Simulation summary

| Compound | Symmetry | Case | Functional | Remark | Result |
|---|---|---|---|---|---|
| rhombohedral GeSi$_4$ | #160 | +1.5% biaxial strain in the (0001) plane, other dimensions held | GGA-PBE | - | m$_h$* (harmonic average over directions) 0.201 mₑ |
| Sn4Ge7Si | P3m1 | - | GFN1-xTB (tight binding) | without LO-TO splitting | highest phonon wavenumber at q = 0 (without LO–TO splitting) 376 cm⁻¹ |
| hexagonal Tl$_2$SbCl | #187 | - | TPSS | - | average DOS within approximately ±0.2 eV of the Fermi level 0.426 states/eV per atom |
| MoSe$_2$ (molybdenum diselenide) | - | ultrathin sheet | GGA-PBE | - | average electron effective mass 0.54 mₑ |
| NaSrP | P-62m | +0.5% biaxial strain in the (0001) plane | PET-MAD-S 1.6 (machine-learned potential) | without LO-TO splitting | highest phonon wavenumber at q = 0 (without LO–TO splitting) 252 cm⁻¹ |
| trigonal AlGaN$_2$ | #156 | -2.25% uniaxial strain along [11-20] | PET-MAD-S 1.6 (machine-learned potential) | - | energy relative to the unstrained structure 5.562 meV per atom; stress along the uniaxial loading direction (positive for tension) -7.402 GPa |
| LiBr | - | sheet, +0.8% biaxial strain in its plane | GGA-PBEsol | - | energy relative to the unstrained structure 0.445 meV per atom; mean normal membrane stress (tension positive) 0.240 N/m |
| tetragonal Ti$_4$LaCa$_2$LiO$_{12}$ | #139 | - | DFT-LDA | doubtful | m$_h$* (harmonic average over directions) 2.116 mₑ |